| Crystal | Symmetry | System | Method | Remark | Surface formation energy [J/m2] |
|---|---|---|---|---|---|
| HgGaAlSiAs4 | P222 | (1 0 0)-oriented surface | r2SCAN | may be polar | 0.68 |
| Bi2S3 | P-3m1 | (0001) surface | r2SCAN+rVV10 | - | 0.14 |
| SrAgAs | P6_3/mmc | (10-12)-oriented surface | r2SCAN+rVV10 | - | 0.91 |
| YbMgB24C4 | Imm2 | (101) surface | r2SCAN | - | 2.46 |
| ScZr3Te4 | P-3m1 | (10-10)-oriented surface | r2SCAN+rVV10 | - | 0.95 |
| Zn2SnON2 | I-4m2 | (0 0 1)-oriented surface | r2SCAN | - | 1.71 |
| LiCaPO4 | P6_3 | (11-20)-oriented surface | r2SCAN | - | 0.94 |
| Ba2Sc2SnS6 | P-1 | (0 0 1)-oriented surface | r2SCAN | may be polar | 0.49 |
| AgGaSnSiP4 | I-4 | (1 0 3)-oriented surface | r2SCAN | - | 0.85 |
| Y3N2S | P-3m1 | (01-13) surface | PBEsol | - | 1.21 |
| TaZn2 | Fd-3m | (1 1 0)-oriented surface | r2SCAN+rVV10 | - | 2.43 |
| LuTiTaO6 | Pnc2 | (0 1 0)-oriented surface | r2SCAN | - | 1.73 |
| PbBrF | Pnma | (1 0 0)-oriented surface | r2SCAN | - | 0.25 |
| Mg3InGaSn3Sb8 | P-4 | (1 1 0)-oriented surface | r2SCAN | may be polar | 0.62 |
| KNaGa2Bi2Sb6 | Pmn21 | (013) surface | r2SCAN+rVV10 | may be polar | 0.56 |
| GeSbTe3 | R3m | (01-18) surface | r2SCAN+rVV10 | - | 0.34 |
| ordered Sn0.125Ge0.875Te | R3m | (01-15)-oriented surface | r2SCAN+rVV10 | - | 0.37 |
| YWN3 | R3c | (10-14) surface | r2SCAN | - | 1.54 |
| Hf2ON2 | P-3c1 | (0001) surface | r2SCAN | - | 2.07 |
| GeSi15C16 | P-42m | (100) surface | r2SCAN | - | 3.20 |
| Rh3Sn2Ge | P-62m | (20-21)-oriented surface | r2SCAN | - | 1.45 |
| cristobalite-type BPO4 | I-4 | (1 1 2)-oriented surface | r2SCAN | - | 0.92 |
| MgAu2O4 | P2_1/c | (1 0 0)-oriented surface | r2SCAN | - | 0.88 |
| Sb2O2ClF | Pc | (110) surface | r2SCAN+rVV10 | - | 0.22 |
| ScMo3O7(OH) | P6_3mc | (11-22)-oriented surface | r2SCAN+U | may be polar | 1.52 |
| Nb2CH2 | Fdd2 | (131) surface | r2SCAN | - | 1.65 |
| ordered Sn3As3.5P0.5 | C2 | (0 0 1)-oriented surface | r2SCAN+rVV10 | - | 0.64 |
| WBe2 | I4/mmm | (1 0 3)-oriented surface | r2SCAN | - | 2.24 |
| AgHgCdInS4 | I-4 | (1 1 0)-oriented surface | r2SCAN+rVV10 | - | 0.69 |
| Zr3Rh2IrIn3 | P-6 | (10-10)-oriented surface | LDA | - | 1.88 |
| Sr4Ag2HgCd3V6O24 | C2/c | (100) surface | r2SCAN | may be polar | 0.80 |
| h-BaTiO3 | - | (10-14)-oriented surface | r2SCAN | - | 1.16 |